First-principles data

Co2MnTi [P4/mmm]
functional: r2SCAN meta-GGA
Re(ε) at 633 nm: 23
imaginary part of the dielectric constant at a wavelength of 633 nm: 26

In5Pd2Sc4 [P2/m]
functional: r2SCAN meta-GGA
Re(ε) at 633 nm: -4.7
imaginary part of the dielectric constant at a wavelength of 633 nm: 17